Compound & Symmetry & Theory & Result \\
\hline
Sc$_{2}$Ni$_{2}$Sn & P4/mbm, #127 & r2SCAN & direction-averaged CLTE at 300 K (full QHA with r2SCAN) 13.9 ×10⁻⁶ K⁻¹; fraction of the positive contribution to thermal expansion canceled by modes with negative Grüneisen parameters at 300 K (r2SCAN) 0.0 % \\
La$_{4}$Gd$_{2}$Pb$_{2}$C & I4/mmm, #139 & r2SCAN+rVV10, fully quasi-harmonic & direction-averaged CLTE at 300 K (full QHA with r2SCAN) 12.4 ×10⁻⁶ K⁻¹ \\
Ba(OH)$_{2}$·H$_{2}$O & Pm, #6 & r2SCAN+rVV10, fully quasi-harmonic & direction-averaged CLTE at 300 K (full QHA with r2SCAN) 34.6 ×10⁻⁶ K⁻¹ \\
Mn2O2(SeO4) & C2 & r2SCAN & direction-averaged CLTE at 300 K (full QHA with r2SCAN) 10.6 ×10⁻⁶ K⁻¹; r²SCAN percentage of the remaining modes' thermal expansion offset at 300 K by modes that stiffen with increasing volume 6 % \\
Pr$_{2}$CoAlO$_{6}$ & R$\bar{3}$, #148 & r2SCAN & direction-averaged CLTE at 300 K (full QHA with r2SCAN) 7.8 ×10⁻⁶ K⁻¹; fraction of the positive contribution to thermal expansion canceled by modes with negative Grüneisen parameters at 300 K (r2SCAN) 0.0 % \\
Zr$_{2}$Ir$_{2}$BiSb & P3m1, #156 & r2SCAN+D4, fully quasi-harmonic & direction-averaged CLTE at 300 K (full QHA with r2SCAN) 6.9 ×10⁻⁶ K⁻¹ \\